Relaxed structures from a DFT study of interstitial H near the interface of Al2O3 on In-terminated InP(001)

They can include metastable forms and reference structures, such as a clean host or a free molecule. Learned potentials proposed many of the starting structures, and made any amorphous part.

A periodic cell (Al58H3In56O98P48, net moment 1 μB), relaxed in HSE06:
263
Lattice="11.8136 0 0 0 11.8136 0 0.3338 0.4991 31.6408" pbc="T T T"
In 0.55 0.1 0.105
O 7.883 10.799 0.102
In 11.444 6.31 0.167
In 2.7 3.441 0.326
In 6.03 11.722 0.482
In 2.943 9.031 1.02
In 8.92 9.206 0.967
H 9.431 3.998 1.312
P 7.385 1.785 1.581
P 4.419 4.914 1.585
P 1.506 1.753 1.838
P 1.292 7.43 1.877
P 7.253 7.577 1.861
P 10.639 10.796 1.85
P 10.358 4.845 1.965
P 4.495 10.616 2.104
In 5.846 3.387 3.036
In 8.954 0.352 3.155
In 11.837 3.201 3.3
In 2.972 6.09 3.299
In 0.037 9.163 3.347
In 2.958 0.387 3.403
In 8.777 6.266 3.39
In 5.989 9.065 3.475
P 4.55 1.857 4.711
P 7.333 4.67 4.735
P 7.493 10.693 4.737
P 10.315 1.791 4.771
P 1.488 4.667 4.802
P 4.377 7.633 4.818
P 10.354 7.693 4.809
P 1.538 10.618 4.819
In 5.975 0.326 6.198
In 11.816 0.29 6.22
In 3.015 3.227 6.238
In 8.84 3.253 6.236
In 5.902 6.162 6.237
In 11.837 6.187 6.246
In 2.985 9.15 6.304
In 8.898 9.193 6.254
P 1.513 1.75 7.693
P 7.413 1.767 7.742
P 4.454 4.7 7.74
P 10.345 4.712 7.707
P 1.494 7.661 7.739
P 7.401 7.673 7.68
P 10.374 10.637 7.737
P 4.495 10.654 7.7
In 2.985 0.279 9.175
In 8.896 0.288 9.201
In 5.938 3.241 9.206
In 11.842 3.228 9.161
In 2.98 6.181 9.19
In 8.883 6.207 9.165
In 5.94 9.145 9.17
In 11.832 9.14 9.197
P 10.391 1.75 10.666
P 4.455 1.757 10.659
P 1.487 4.718 10.65
P 7.427 4.73 10.657
P 4.481 7.641 10.651
P 10.37 7.648 10.668
P 1.497 10.622 10.656
P 7.424 10.601 10.658
In 5.965 0.296 12.108
In 2.966 3.242 12.101
In 8.92 3.255 12.104
In 2.954 9.095 12.073
In 8.888 9.114 12.128
In 11.844 0.265 12.166
In 5.966 6.189 12.154
In 11.841 6.175 12.157
P 4.453 10.573 13.481
P 1.49 1.806 13.603
P 7.449 1.794 13.568
P 4.468 4.683 13.585
P 10.388 4.677 13.642
P 1.506 7.664 13.628
P 10.336 10.582 13.621
P 7.482 7.618 13.655
In 3.022 0.27 14.913
In 2.988 6.138 15.044
In 5.971 9.196 14.966
In 8.897 0.32 15.062
In 5.929 3.201 15.064
In 11.755 9.058 15.112
In 11.828 3.22 15.174
In 8.943 6.103 15.172
P 4.635 1.49 16.446
P 4.598 7.602 16.43
P 1.403 10.756 16.371
P 7.274 10.78 16.466
P 10.385 1.675 16.646
P 7.419 4.591 16.63
P 1.564 4.707 16.592
P 10.491 7.469 16.729
In 2.952 9.123 17.433
In 8.799 9.116 17.523
In 3.036 2.937 17.655
In 6.3 6.437 17.951
In 0.297 0.45 18.155
In 8.809 2.988 18.162
In 6.037 0.345 18.445
O 1.491 7.944 18.356
In 0.478 6.161 18.455
O 7.282 8.103 18.582
O 1.493 2.023 18.769
O 7.753 1.397 19.147
O 4.42 3.292 19.158
H 9.565 4.047 19.298
O 2.685 10.124 19.302
O 8.616 10.213 19.349
O 3.341 5.95 19.672
Al 1.316 8.987 19.743
O 4.319 0.657 19.757
O 5.629 10.233 19.811
O 0.668 4.573 19.899
O 6.035 5.806 19.947
Al 7.126 9.277 19.908
Al 4.568 4.794 20.001
O 11.427 9.331 20
O 11.501 11.777 20.07
Al 1.097 2.899 20.232
Al 10.086 10.63 20.315
Al 3.975 10.82 20.318
O 11.707 6.92 20.611
Al 4.36 2.206 20.744
Al 7.934 1.395 20.958
O 11.389 2.441 21.007
O 6.227 2.155 21.136
Al 3.047 6.77 21.142
O 2.251 8.3 21.092
O 2.569 2.898 21.22
O 9.498 0.424 21.334
Al 0.405 5.468 21.383
O 7.13 8.202 21.368
Al 6.166 6.684 21.518
Al 10.951 8.315 21.485
O 4.72 3.984 21.587
O 9.547 9.514 21.59
O 8.507 3.031 21.7
Al 11.344 0.766 21.779
O 3.163 10.622 21.981
Al 10.232 3.227 22.131
Al 6.673 3.64 22.131
O 2.068 5.614 22.132
O 4.505 6.863 22.127
O 7.278 11.938 22.15
O 4.254 1.144 22.346
O 10.888 4.86 22.391
O 1.213 0.868 22.538
O 6.881 5.409 22.535
Al 3.03 4.04 22.579
O 9.837 7.359 22.611
Al 2.143 9.227 22.616
Al 8.444 8.537 22.657
O 0.324 9.023 22.668
Al 5.927 1.046 22.822
Al 8.922 11.492 23.004
Al 2.831 12.105 22.989
O 10.819 11.433 23.195
O 10.932 2.272 23.45
O 6.481 2.641 23.584
Al 10.202 6 23.631
O 1.573 3.682 23.746
O 2.87 8.071 23.769
O 8.51 9.949 23.837
Al 0.987 2.003 23.933
O 4.104 4.703 23.872
Al 3.785 6.52 23.959
O 7.579 7.675 24.005
Al 11.749 10.189 23.96
O 8.782 1.068 24.183
Al 7.163 5.992 24.231
O 1.761 10.288 24.229
O 8.884 5.16 24.412
O 2.758 1.181 24.544
O 6.105 0.408 24.608
O 11.675 6.327 24.58
Al 7.282 1.703 24.824
Al 1.144 5.074 24.833
O 5.293 6.804 24.833
Al 10.245 1.599 25.107
Al 2.373 8.923 25.237
Al 8.141 8.927 25.264
O 12.028 1.366 25.385
Al 4.996 4.513 25.382
O 6.739 4.718 25.393
O 2.563 5.938 25.355
O 10.97 9.531 25.392
O 6.328 9.543 25.57
O 9.425 7.562 25.725
Al 8.481 4.103 25.845
Al 11.341 7.73 25.858
O 10.173 3.278 25.982
Al 5.383 8.133 26.022
Al 3.675 1.357 26.058
O 4.59 2.924 26.129
Al 6.056 11.21 26.078
O 7.803 2.473 26.274
O 3.705 8.694 26.348
O 1.015 4.249 26.412
O 1.216 8.29 26.378
O 9.696 0.43 26.527
O 4.553 11.79 26.763
Al 0.763 0.911 26.949
O 8.556 9.693 26.864
Al 10.242 10.465 26.858
O 4.442 5.299 26.98
Al 2.576 5.061 27.117
Al 11.422 3.539 27.215
O 11.073 6.513 27.192
Al 9.316 6.637 27.212
O 6.521 7.431 27.223
O 12.049 11.124 27.217
O 2.379 1.396 27.298
O 8.629 5.033 27.365
O 6.916 12.054 27.436
Al 8.39 1.252 27.613
Al 2.584 8.041 27.741
Al 4.751 3.619 27.882
O 11.545 1.929 27.99
O 1.89 6.389 28.096
Al 7.616 8.837 28.228
O 3.015 3.76 28.336
Al 5.502 6.329 28.265
O 10.793 9.384 28.381
O 4.842 2.061 28.645
O 6.089 4.631 28.599
Al 12.052 6.096 28.564
O 4.12 7.516 28.556
O 8.809 7.455 28.629
O 6.055 9.659 28.624
Al 5.35 12.152 28.557
Al 0.431 10.266 28.718
Al 7.808 4.348 28.787
O 11.648 4.379 28.793
O 2.018 9.472 28.849
Al 3.019 1.906 28.948
O 8.326 2.668 28.858
O 9.219 12.195 29.106
O 3.66 11.922 29.348
Al 10.822 1.056 29.362
Al 5.161 8.52 29.586
Al 9.971 8.387 29.657
O 8.47 9.554 29.691
O 11.446 7.095 29.804
O 6.121 7.069 29.908
O 11.881 11.572 29.887
Al 3.014 10.474 29.989
Al 8.027 11.195 29.992
O 6.434 12.024 30.039
O 1.66 2.106 30.123
Al 0.5 3.456 30.191
O 8.266 4.815 30.428
O 10.856 2.364 30.621
O 4.164 9.344 30.732
H 4.113 3.149 30.845
In 8.81 2.887 30.995
O 1.155 4.721 31.223
O 10.302 8.426 31.414
O 2.148 10.821 31.467
In 6.933 6.156 31.618

A periodic cell (Al58H3In56O98P48, charge -1), relaxed in HSE06:
263
Lattice="11.8136 0 0 0 11.8136 0 0.3338 0.4991 31.6408" pbc="T T T"
In 6.479 5.648 0.011
In 0.476 0.115 0.089
O 7.866 10.845 0.121
In 2.732 3.336 0.248
In 11.45 6.365 0.19
In 6.022 0.018 0.426
In 9.081 2.962 0.352
In 8.885 9.221 0.936
In 2.916 9.089 0.993
H 10.118 1.787 1.629
P 4.476 4.798 1.567
P 7.195 1.836 1.687
P 10.261 4.773 1.744
P 1.525 1.716 1.818
P 7.262 7.493 1.784
P 1.342 7.428 1.861
P 10.661 10.709 1.856
P 4.518 10.627 2.053
In 9.094 0.559 2.937
In 11.752 3.201 3.131
In 5.77 3.292 3.177
In 3.037 6.1 3.242
In 8.806 6.155 3.293
In 2.952 0.342 3.382
In 5.984 9.041 3.41
In 11.841 9.088 3.351
P 7.561 10.669 4.598
P 1.508 4.628 4.68
P 7.334 4.651 4.739
P 4.48 1.782 4.794
P 10.358 1.81 4.777
P 4.409 7.614 4.796
P 10.328 7.607 4.774
P 1.525 10.577 4.807
In 6.019 0.216 6.125
In 11.811 0.27 6.196
In 2.952 3.215 6.23
In 8.848 3.225 6.222
In 5.921 6.145 6.233
In 11.869 6.127 6.168
In 8.87 9.164 6.175
In 2.987 9.122 6.277
P 1.491 1.723 7.702
P 7.406 1.713 7.698
P 4.441 4.678 7.713
P 10.366 4.691 7.683
P 1.492 7.62 7.701
P 7.411 7.659 7.674
P 4.504 10.616 7.681
P 10.36 10.593 7.692
In 2.996 0.256 9.146
In 8.901 6.187 9.135
In 8.896 0.254 9.163
In 5.933 3.2 9.156
In 11.828 3.205 9.158
In 2.978 6.159 9.168
In 5.94 9.117 9.159
In 11.828 9.111 9.15
P 4.456 1.736 10.644
P 1.484 4.699 10.642
P 7.426 4.701 10.618
P 4.475 7.618 10.643
P 1.493 10.596 10.626
P 7.423 10.583 10.647
P 10.376 1.72 10.656
P 10.375 7.631 10.654
In 11.845 0.241 12.142
In 5.966 0.279 12.095
In 2.967 3.223 12.084
In 8.91 3.236 12.085
In 5.971 6.161 12.126
In 11.842 6.16 12.146
In 2.95 9.081 12.056
In 8.89 9.097 12.111
P 4.447 10.559 13.473
P 1.487 1.789 13.589
P 7.444 1.781 13.564
P 4.467 4.668 13.574
P 10.38 4.663 13.629
P 7.477 7.599 13.638
P 1.503 7.654 13.624
P 10.336 10.567 13.612
In 3.019 0.259 14.908
In 2.989 6.128 15.036
In 5.971 9.182 14.956
In 8.898 0.306 15.053
In 5.926 3.191 15.06
In 11.754 9.05 15.11
In 11.827 3.21 15.16
In 8.938 6.093 15.163
P 4.627 1.484 16.446
P 4.595 7.595 16.43
P 1.399 10.752 16.375
P 7.27 10.77 16.46
P 10.384 1.667 16.638
P 7.41 4.59 16.628
P 1.556 4.705 16.587
P 10.484 7.462 16.728
In 2.947 9.116 17.436
In 8.797 9.115 17.529
In 3.031 2.938 17.655
In 6.297 6.438 17.962
In 0.293 0.455 18.164
In 8.807 2.985 18.152
In 6.033 0.343 18.449
O 1.481 7.946 18.363
In 0.472 6.16 18.464
O 7.279 8.107 18.59
O 1.488 2.032 18.773
O 7.755 1.395 19.137
O 4.409 3.305 19.157
H 9.568 4.048 19.281
O 2.688 10.118 19.304
O 8.62 10.215 19.35
O 4.308 0.662 19.748
O 3.341 5.968 19.68
Al 1.313 8.989 19.753
O 5.631 10.244 19.813
O 0.664 4.582 19.907
Al 7.129 9.282 19.919
Al 4.561 4.803 20.009
O 6.033 5.811 19.958
O 11.427 9.337 20.015
O 11.503 11.785 20.076
Al 1.093 2.907 20.24
Al 10.087 10.637 20.327
Al 3.97 10.828 20.323
O 11.694 6.923 20.618
Al 4.353 2.212 20.743
Al 7.932 1.401 20.951
O 11.38 2.452 21.001
O 6.222 2.162 21.115
O 2.243 8.304 21.103
O 2.566 2.912 21.227
Al 3.046 6.778 21.157
O 9.496 0.427 21.328
Al 0.396 5.475 21.397
O 7.127 8.207 21.376
Al 6.165 6.69 21.537
Al 10.944 8.317 21.502
O 4.717 3.99 21.589
O 9.537 9.512 21.593
O 8.502 3.038 21.689
Al 11.339 0.783 21.798
O 3.155 10.625 21.982
Al 10.225 3.234 22.133
Al 6.662 3.648 22.124
O 2.062 5.62 22.134
O 4.505 6.876 22.139
O 7.272 11.936 22.127
O 4.247 1.139 22.331
O 10.877 4.867 22.404
O 1.211 0.882 22.539
O 6.882 5.413 22.547
Al 3.024 4.053 22.596
O 9.836 7.362 22.632
Al 2.133 9.232 22.629
Al 8.441 8.539 22.674
O 0.316 9.022 22.684
Al 5.92 1.042 22.806
Al 8.92 11.493 23.002
Al 2.823 12.111 22.991
O 10.818 11.425 23.184
O 10.936 2.266 23.436
O 6.461 2.641 23.562
Al 10.197 6.002 23.663
O 1.57 3.699 23.762
O 2.86 8.077 23.783
O 8.504 9.954 23.845
O 4.109 4.722 23.875
Al 0.994 2.011 23.951
Al 3.785 6.535 23.987
O 7.574 7.679 24.014
Al 11.74 10.194 23.977
O 8.787 1.085 24.144
O 1.757 10.302 24.228
Al 7.178 5.992 24.252
O 2.752 1.206 24.534
O 8.878 5.173 24.453
O 6.112 0.401 24.571
O 11.674 6.331 24.602
Al 7.285 1.707 24.786
Al 1.143 5.08 24.872
O 5.282 6.823 24.866
Al 10.235 1.629 25.11
Al 2.368 8.942 25.25
Al 8.138 8.934 25.286
O 12.021 1.397 25.4
Al 4.99 4.533 25.399
O 6.731 4.737 25.417
O 2.579 5.931 25.384
O 10.959 9.543 25.408
O 6.325 9.544 25.583
O 9.409 7.566 25.756
Al 8.463 4.115 25.922
Al 11.326 7.746 25.883
O 10.169 3.315 25.973
Al 3.654 1.38 26.061
O 4.574 2.943 26.13
Al 5.379 8.143 26.071
Al 6.045 11.223 26.052
O 7.789 2.474 26.221
O 1.011 4.262 26.446
O 1.211 8.294 26.376
O 3.697 8.725 26.361
O 9.691 0.45 26.485
O 4.533 11.798 26.724
O 8.557 9.712 26.881
Al 10.236 10.508 26.884
Al 0.719 0.961 26.99
O 4.476 5.303 27.016
Al 11.381 3.587 27.244
Al 2.589 5.068 27.152
O 11.064 6.533 27.215
O 6.543 7.431 27.248
O 12.038 11.159 27.226
O 2.359 1.422 27.299
Al 9.297 6.634 27.251
O 6.899 12.07 27.396
O 8.621 5.037 27.46
Al 8.388 1.271 27.586
Al 2.575 8.068 27.753
Al 4.792 3.626 27.901
O 11.509 1.984 28.019
O 1.9 6.412 28.107
Al 7.632 8.863 28.249
Al 5.546 6.303 28.281
O 3.051 3.775 28.358
O 10.786 9.432 28.41
O 4.137 7.52 28.536
Al 5.359 12.147 28.53
O 4.856 2.052 28.622
O 6.148 4.604 28.649
Al 12.062 6.133 28.581
O 6.051 9.651 28.613
O 8.534 2.66 28.715
O 8.817 7.483 28.66
O 11.669 4.426 28.811
O 1.978 9.512 28.843
Al 0.389 10.366 28.767
Al 3.037 1.907 28.936
Al 7.881 4.229 28.962
O 9.195 12.123 29.036
O 3.668 11.922 29.316
Al 10.645 1.229 29.405
Al 5.152 8.524 29.578
Al 9.981 8.419 29.671
O 8.446 9.559 29.742
O 11.462 7.132 29.819
O 6.092 7.058 29.95
O 11.78 11.711 29.883
Al 3.005 10.487 29.963
Al 8.03 11.222 30.007
O 6.419 12.006 30.014
O 1.722 2.139 30.132
Al 0.552 3.481 30.178
O 10.895 2.494 30.67
O 8.136 4.767 30.674
O 4.142 9.349 30.71
H 4.248 3.083 30.852
O 1.252 4.725 31.205
O 10.325 8.472 31.417
O 2.103 10.838 31.416
